Calculated properties

We ran r2SCAN+rVV10 on the reaction HfCp(NMe2)3 → Hf(C5H5)(NMe2)2* + NMe2* (HfCp(NMe2)3 = (cyclopentadienyl)tris(dimethylamido)hafnium) at a full inhibitor layer of benzenethiol (bound by PhSH → C6H5* + S* + ½ H2; 2.0 per nm²) on bare tungsten(110) (1.48 nm² periodic slab model) (remark: the inhibitors move aside, over an unknown barrier) and found that its Bader charge on the reacting W atom in the transition state is 0.35 e, its Bader charge on the reacting Hf atom in the transition state is 2.28 e and its Bader charge on the reacting N atom in the transition state is -1.18 e.